DFT results

RhGaS (Pmn21), +2% uniaxial strain along [010], other dimensions held by rMS-RPBEl → E_strain 4.148 meV/atom, σ (uniaxial, tension positive) 4.230 GPa
TaAu (#129), -1.2% uniaxial strain along [100] by r2SCAN (remark: doubtful) → E_strain 2.108 meV/atom
MgZnO2 (#156), +2% biaxial strain in the (0001) plane, other dimensions held by r2SCAN → E_strain 9.047 meV/atom, mean in-plane stress σ∥ (positive = tensile) 6.021 GPa
Al2PSb (R3m), -3% biaxial strain in the (10-10) plane by r²SCAN+rVV10 → E_strain 20.72 meV/atom, mean in-plane stress σ∥ (positive = tensile) -4.602 GPa
Y10PN (#10), +3% biaxial strain in the (001) plane, other dimensions held by PET-OMat-S (machine-learned potential) → E_strain 17.90 meV/atom, mean in-plane stress σ∥ (positive = tensile) 3.160 GPa
VFeSb (#194), +3% uniaxial strain along [1-100], other dimensions held by SevenNet-0 (machine-learned potential) (remark: doubtful: the cells may differ in a second way, such as a distortion that only some of them made, so their differences needn't come from the stated change) → E_strain -5.575 meV/atom, σ (uniaxial, tension positive) -1.332 GPa
SrCu2O2 (#141), +0.8% uniaxial strain along [110] by rigid-ion Morse (force field) (remark: doubtful: it relaxed to a cell whose proportions differ from the given one's by over 8%) → E_strain 0.125 meV/atom, σ (uniaxial, tension positive) 0.371 GPa
Sr3Al2As3P (#5), +2.4% uniaxial strain along [100] by r2SCAN → E_strain 3.686 meV/atom, σ (uniaxial, tension positive) 1.822 GPa
antifluorite lithia, +4.5% uniaxial strain along [001], other dimensions held by PBEsol+D3(BJ) → E_strain 10.32 meV/atom, σ (uniaxial, tension positive) 9.162 GPa
Ge2SeTe (R3m), +3% uniaxial strain along [1-100] by rVV10 → E_strain 3.527 meV/atom, σ (uniaxial, tension positive) 1.305 GPa
HfS2 (hafnium disulphide) (#166), +0.5% uniaxial strain along [0001] by LDA → E_strain -0.082 meV/atom, σ (uniaxial, tension positive) 0.172 GPa
CaMg2Ag2 (#139), +2% biaxial strain in the (100) plane by HSE06 (remark: doubtful: the k-mesh, or the interpolation on it, may be too coarse) → E_strain -0.046 meV/atom, mean in-plane stress σ∥ (positive = tensile) 0.345 GPa
tetragonal cuprous mercuric iodide, +1.5% uniaxial strain along [001] by MACE-MPA-0+D3(BJ) (machine-learned potential) → E_strain 0.265 meV/atom, σ (uniaxial, tension positive) 0.178 GPa
LiVF6 (#12), +2.4% uniaxial strain along [001], other dimensions held by r²SCAN+D3(BJ) → E_strain 0.828 meV/atom, σ (uniaxial, tension positive) 0.880 GPa
LiScPtSn (F-43m), +2% biaxial strain in the (001) plane by TPSS → E_strain 5.549 meV/atom, mean in-plane stress σ∥ (positive = tensile) 2.742 GPa
Ba2HfS2Se2 (#139), +1.2% biaxial strain in the (001) plane by PET-OMat-S (machine-learned potential) → E_strain 3.187 meV/atom, mean in-plane stress σ∥ (positive = tensile) 1.413 GPa
BaHfV2O8 (#164), +2% biaxial strain in the (10-10) plane by PET-MAD-S 1.6 (machine-learned potential) → E_strain 4.180 meV/atom, mean in-plane stress σ∥ (positive = tensile) 1.830 GPa
Ga2Al5As2Sb5 (R3m), +1.2% uniaxial strain along [0001] by r2SCAN → E_strain 1.343 meV/atom, σ (uniaxial, tension positive) 1.310 GPa
PtMn (P4/mmm), -1.6% uniaxial strain along [001] by HSE06 → E_strain 1.228 meV/atom, σ (uniaxial, tension positive) -1.352 GPa
YTlSe2 (#194), -2% biaxial strain in the (0001) plane by PBEsol → E_strain 5.615 meV/atom, mean in-plane stress σ∥ (positive = tensile) -1.662 GPa
CdHgS2 (C2), +2.4% biaxial strain in the (010) plane by r2SCAN → E_strain 5.796 meV/atom, mean in-plane stress σ∥ (positive = tensile) 1.641 GPa
Mg2SiO4 (magnesium orthosilicate) (#164), -2.4% uniaxial strain along [1-100] by r2SCAN → E_strain 2.959 meV/atom, σ (uniaxial, tension positive) -3.904 GPa
wurtzite boron arsenide (#186), -1.5% uniaxial strain along [0001] by WC → E_strain 3.727 meV/atom, σ (uniaxial, tension positive) -5.822 GPa
Na2CsNbO4 (#121), -3% biaxial strain in the (001) plane by PBEsol → E_strain 9.354 meV/atom, mean in-plane stress σ∥ (positive = tensile) -2.698 GPa
IrAg2CuAl4 (#156), +1.6% uniaxial strain along [11-20] by PET-MAD-S 1.6 (machine-learned potential) → E_strain 1.772 meV/atom, σ (uniaxial, tension positive) 2.249 GPa
MgBeGe2P4 (#82), +2% biaxial strain in the (110) plane, other dimensions held by PBEsol → E_strain 8.855 meV/atom, mean in-plane stress σ∥ (positive = tensile) 3.487 GPa
CdHgZn2S4 (#160), -3% uniaxial strain along [11-20] by MACE-MPA-0 (machine-learned potential) → E_strain 3.860 meV/atom, σ (uniaxial, tension positive) -1.781 GPa
ZnGeO3 (zinc metagermanate) (#38), +2.4% uniaxial strain along [010] by r²SCAN+D3(BJ)-ATM → E_strain 5.267 meV/atom, σ (uniaxial, tension positive) 5.059 GPa
21R-silicon carbide, +3.6% uniaxial strain along [1-100], other dimensions held by PET-OMAD-S+D3(BJ) (machine-learned potential) → E_strain 18.96 meV/atom, σ (uniaxial, tension positive) 16.19 GPa
Sr2AsBr (#166), +3.6% biaxial strain in the (0001) plane by vdW-DF-cx → E_strain 15.09 meV/atom, mean in-plane stress σ∥ (positive = tensile) 2.041 GPa
LaInSi2 (P-3m1), -1.5% biaxial strain in the (11-20) plane by PET-OMAD-S (machine-learned potential) → E_strain 2.905 meV/atom, mean in-plane stress σ∥ (positive = tensile) -1.379 GPa
RuIr5 (#65), +2% biaxial strain in the (001) plane by SevenNet-l3i5 (machine-learned potential) → E_strain 11.88 meV/atom, mean in-plane stress σ∥ (positive = tensile) 6.224 GPa